First-principles data

single Ru atom on unsupported 1H-phase WSe<sub>2</sub> monolayer with one substitutional O at an upper-face Se site (at the transition state for passing through) was studied in r2SCAN+rVV10, where its atom height above the monolayer mid-plane equals 0.41 Å, its Bader charge of Ru equals 0.00 e, its Hirshfeld spin moment of Ru equals 0.00 μB, its M<sub>tot</sub> equals 0 μB, its nearest-neighbor Ru–W distance equals 2.30 Å and its nearest-neighbor Ru–Se distance equals 2.41 Å.

the reactant complex of the gas-phase oxidative addition Rh(acac)(CO) + N2H4 → Rh(acac)(NH2)2(CO) (singlet; acac: acetylacetonate) was studied in r2SCAN-D4//ωB97X-D3(BJ) (remark: not checked against measurements), where its enthalpy minus the summed enthalpies of the isolated reactants, all at 298 K equals -180.4 kJ mol⁻¹.

The band of the Si-H stretch of SiH bonded to Ge and two Si (one mode per cell) at the reacting site after the step GeH4(g) → GeH3* + H* (at the two atoms of one dimer (bare Si and bare Ge)) on Si(001)-2×1 with adsorbed H on all spectator sites (2.4 nm² cell) was studied in r2SCAN+rVV10 (remark: the product may have lower forms), where its harmonic vibrational frequency equals 2158 1/cm, its anharmonic wavenumber ν̃_anh (Morse approximation) equals 2075 1/cm and its harmonic frequency with H replaced by D equals 1552 1/cm.

the transition structure for formation of SiCl(CH<sub>3</sub>)<sub>3</sub> and SiH<sub>2</sub>ClCH<sub>3</sub> via gas-phase ligand exchange of Si(CH<sub>3</sub>)<sub>4</sub> with SiH<sub>2</sub>Cl<sub>2</sub> (singlet path) was studied in ωB97X-D3(BJ), where its imag. freq. (abs. value) equals 180 1/cm, its interatomic distance of the additional Si···Si contact between the reactants equals 2.96 Å, its additional inter-reactant Si–Si bond order (Mayer) equals 0.13 and its sum of Hirshfeld charges on the atoms of the first reactant equals 0.33 e.

the reaction W(N(CH3)2)* + O* → W(CH3NCH2)* + OH* on W(110) was studied in r2SCAN+rVV10//rev-vdW-DF2 (remark: the same calculation in rev-vdW-DF2 missed its lab check), where its E<sub>TS</sub> − E<sub>IS</sub>, with the reactants adsorbed separately as the initial state equals 1.71 eV.

A molybdenum atom occupying a beryllium lattice site (Mo<sub>Be</sub>) in wurtzite BeO was studied in r2SCAN with HSE06 band edges (remark: less sure for a partly filled d or f shell; an unsure finite-size correction; a charge may not be stable; the host's gap may be too narrow), where its charge-state transition level (2-/3-) referenced to the VBM equals 8.58 eV and its charge-state transition level (2-/3-) under the CBM equals 0.98 eV.

the reaction N2* → 2 N* on Co/Si-terminated CoSi(100) precovered with 15.4 Si per nm² (1.17 nm² cell) was studied in optB88-vdW//rev-vdW-DF2 (remark: not checked against measurements; the surface itself rearranges), where its reaction energy relative to isolated adsorbed species, without coadsorbate interactions equals -2.70 eV.

C on O's site next to F on O's site in monoclinic HfO2 in P21/c (in its lowest form at each charge) was studied in HSE06 (remark: the pair may not be bound; the supercell may bias an open shell's anisotropy; not checked against measurements), where its (+4/+2) charge transition level above the VBM at -1.5% hydrostatic volume change equals 2.611 eV, its (+4/+2) charge transition level above the VBM at +1.5% hydrostatic volume change equals 2.601 eV, its (+4/+2) charge transition level above the VBM at -2% biaxial strain in the (001) plane equals 2.659 eV, its (+4/+2) charge transition level above the VBM at +2% biaxial strain in the (001) plane equals 2.612 eV, its (+4/+2) charge transition level above the VBM at -1% strain under uniaxial stress along [100] equals 2.622 eV and its (+4/+2) charge transition level above the VBM at +1% strain under uniaxial stress along [100] equals 2.568 eV.

Within RPBE//rev-vdW-DF2, the reaction Ti(NH2)CpCl2* → Ti(HCl)Cp(NH)Cl* on N/Ti-terminated TiN(100) (remark: this method puts whole depositions too far uphill) is found to have a reaction energy relative to isolated adsorbed species, without coadsorbate interactions of 3.16 eV.

the reaction of HF(aq) with the low-k SiOCH model cluster Si(OH)<sub>3</sub>-CH<sub>3</sub> that cleaves the Si–C bond (3 further explicit waters, etchant at 1 mol/L, associative path) was studied in DLPNO-CCSD(T)/CBS//B3LYP-D4 plus ωB97M-V/SMD solvation (remark: this method missed its lab check; the change with temperature is unreliable), where its log₁₀(k<sub>TST</sub>/s⁻¹) per bond (80 °C, [etchant] = 1 M) equals -13.8.

near-interface N vacancy in Al<sub>2</sub>O<sub>3</sub>/Al<sub>0.25</sub>Ga<sub>0.75</sub>N(0001) (6.1 Å into the Al0.25Ga0.75N from interface 2, the N face, (000-1), of Al0.25Ga0.75N against Al2O3, total charge +2, reaction: H in the N vacancy → the vacancy + H on a nearby anion) was studied in r2SCAN + harmonic transition-state theory (remark: one path at one site in one model; only H's modes are counted; no tunnelling; not checked against measurements), where its forward kinetic isotope effect, k<sub>H</sub>/k<sub>D</sub>, at 125 °C equals 1.1 and its forward kinetic isotope effect, k<sub>H</sub>/k<sub>D</sub>, at 400 °C equals 1.3.

A Zn atom (bonded to 4 O at 1.89 to 2.16 Å) in amorphous mixed oxide of indium, gallium and zinc in the atomic proportions 2:1:1 (defect-free, quenched sample 1) was studied in LAK on r2SCAN geometries (remark: such values missed their lab check; a learned potential made the glass), where its ⁶⁷Zn C_Q equals 49.0 MHz.

wurtzite AlN with Ca on 12.5% of the cation sites and Si on 12.5% of the cation sites (stress-free, one quasi-random Al36Ca6Si6N48 cell, single domain) was studied in LDA (remark: the same calculation in r2SCAN+rVV10 missed its lab check), where its piezoelectric charge constant d33 equals 7.4 pm/V, its piezoelectric charge constant d31 equals -3.1 pm/V, its piezoelectric charge constant d15 equals -4.4 pm/V and its thin-film piezoelectric coefficient d33,f along c, substrate-clamped equals 5.12 pm/V.

Within scalar-relativistic r2SCAN, a free pair of neutral beryllium and iridium atoms (lowest electronic state found, positive if the Ir end is positive) is found to have a dipole moment at R = 0.45 Å of -1.12 D, a dipole moment at R = 0.5 Å of -1.02 D, a dipole moment at R = 0.6 Å of -0.92 D, a dipole moment at R = 0.7 Å of -1.06 D, a dipole moment at R = 0.8 Å of -1.51 D and a dipole moment at R = 0.9 Å of -1.96 D.

Within rev-vdW-DF2//r2SCAN+rVV10, the reaction Hf(OCH3)2* + F* + Si(CH3)3(OCH3)(g) → Hf(OCH3)3* + SiF(CH3)3(g) at a top Hf atom (originally bonded to 6 F) on HfF<sub>4</sub> (100) surface (1.52 nm² cell) (remark: not checked against measurements; a state may be metastable) is found to have a ΔE<sub>uptake</sub> of the ligand of -0.07 eV.

Within B2GP-PLYP-D3(BJ)//ωB97X-D3(BJ), ion-pair production in the gas phase (e + Ru(CO)<sub>4</sub>(NH<sub>3</sub>) → CO⁺ + Ru(CO)<sub>3</sub>(NH<sub>3</sub>)⁻ + e) (remark: not checked against measurements) is found to have a thermodynamic threshold (T = 0 K) of 14.43 eV.